First-principles data

| Compound | Space group | Theory | Remark | Formation energy per atom [eV/atom] |
|---|---|---|---|---|
| CrAs$_2$ | Pnn2 | N12 | - | -0.16 |
| Ca2Au2STeF2 | P4mm | rev-vdW-DF2 | - | -1.92 |
| BaHfSb$_2$O$_8$ | C2/m | MACE-MPA-0 (machine-learned potential) | - | -2.26 |
| Ge$_2$H$_6$O$_2$S | Cmcm | r2SCAN+D3(BJ) | - | -0.19 |
| AuBiTe | C2/c | PET-OMAD-S (machine-learned potential) | doubtful: it relaxed to a cell whose proportions differ from the given one's by over 8% | -0.10 |
| Ir$_2$Co$_2$RhAl$_5$ | C2/m | PET-OMat-S (machine-learned potential) | - | -0.83 |
| LiInGeSe$_4$ | I$\bar{4}$ | PET-OMat-S (machine-learned potential) | - | -0.61 |
| Ga$_4$Al$_3$N$_7$ | R3m | r2SCAN | - | -0.71 |